H_{i}–H_{i} in hexagonal La2O3 (space group P-3m1, No. 164) (net charge +2, at the O lattice position having 4 La atoms 2.37 to 2.45 Å away) was studied in r2SCAN (remark: such values missed their lab check, which had only other elements), where its defect-induced change in the 3d binding energy of one lanthanum atom 2.1 Å from the center of the defect (initial-state model, relative to the perfect crystal) equals 0.18 eV, its initial-state La 3d core-level binding-energy shift relative to the perfect crystal (single atom 2.7 Å from the defect center, lower value of the 2 inequivalent sites at that distance) equals 0.23 eV, its average initial-state La 3d core-level shift (CLS, binding-energy scale) from pristine bulk for 2 atoms in the shell 2.7 Å from the defect center, higher in value of the shell's 2 environments equals 0.42 eV and its defect-induced change in the 3d binding energy of one lanthanum atom 3.9 Å from the center of the defect (initial-state model, relative to the perfect crystal) equals 0.22 eV.